Within r²SCAN+rVV10, an isolated slab with 6 metal-atom layers built from bulk ferroelectric Pca21 Hf0.5Zr0.5O2 in the (001) orientation (polar along c, alternating Hf/Zr cation planes, 26 Å² surface cell with 3 H2O added per face, faces named after the polarization direction as cut) (remark: not checked against measurements; the film left that phase as it relaxed, and what it became depends on the search) is found to have a surface excess energy per unit area relative to the parent crystal and gaseous H2O at 0 K, averaged over both sides of -0.393 J m-2 and a formation energy relative to monoclinic P21/c bulk and gas-phase H2O at 0 K of -68.9 meV per cation. Within one-shot HSE06 on r²SCAN+rVV10 orbitals and geometries, an isolated slab with 5 metal-atom layers built from bulk ferroelectric Pca21 HfO2 in the (111) orientation (bulk P along [001], 1 surface oxygen per face per 45 Å² cell replaced, each by 2 fluorine atoms) (remark: not checked against measurements; includes the effect of the field from its faces' net charge) is found to have an excess energy normalised to surface area, averaged over both sides, taking the crystal and free HF and H2O at 0 K as zero of 0.550 J m-2, an energy with respect to the bulk monoclinic (P21/c) phase and isolated HF and H2O molecules at 0 K of 225.9 meV per cation and a total-energy change per oxygen atom of the bare film replaced by 2 F, with uptake of HF and release of H2O (exothermic if negative) of -2.263 eV.